CsBeBr3 in No. 12
functional: r2SCAN + SOC
E_g (r2SCAN+SOC): 5.61 eV

In2ZrF6 in P-3m1
functional: r2SCAN + SOC
E_g (r2SCAN+SOC): 1.15 eV

RbKCa2Sb2 in No. 99
functional: r2SCAN + SOC
E_g (r2SCAN+SOC): 1.90 eV

CsNaSiS3 in P-1
functional: r2SCAN + SOC
E_g (r2SCAN+SOC): 3.53 eV

ZrSnO3 in R-3
functional: r2SCAN + SOC
E_g (r2SCAN+SOC): 2.38 eV

BiIn2Se4I in No. 62
functional: r2SCAN + SOC
E_g (r2SCAN+SOC): 1.42 eV

Ba2SeO5 in No. 107
functional: r2SCAN + SOC
E_g (r2SCAN+SOC): 2.60 eV

C18H16N2O6 in P-1
functional: r2SCAN + SOC
E_g (r2SCAN+SOC): 2.41 eV

CICl2F3 in No. 64
functional: r2SCAN + SOC
E_g (r2SCAN+SOC): 2.45 eV

C15H9ClN4O in P-1
functional: r2SCAN + SOC
E_g (r2SCAN+SOC): 2.04 eV

Ca2Te2O7 in Cm
functional: r2SCAN + SOC
E_g (r2SCAN+SOC): 3.40 eV

Sr4Y3F17 in P1
functional: r2SCAN + SOC
E_g (r2SCAN+SOC): 7.34 eV

Cs3Pb2Br3Cl4 in No. 71
functional: r2SCAN + SOC
E_g (r2SCAN+SOC): 1.55 eV

PON in No. 145
functional: r2SCAN + SOC
E_g (r2SCAN+SOC): 6.18 eV

Li2SrSiO4 in No. 121
functional: r2SCAN + SOC
E_g (r2SCAN+SOC): 5.93 eV

CaSnWO6 in P-31c
functional: r2SCAN + SOC
E_g (r2SCAN+SOC): 3.08 eV